- Cu5GaP (space group P4/mmm): r²SCAN net magnetization 0.00 μ_B/atom
- Na3BaGe3 (space group C2/m, #12): r²SCAN net magnetization 0.00 μ_B/atom